Within DFT (r2SCAN), InS₆Sc₃ (space group R3) is found to have a Sc-projected mean phonon frequency of 203 cm-1, an In-projected mean phonon frequency of 110 cm-1 and a S-projected mean phonon frequency of 231 cm-1.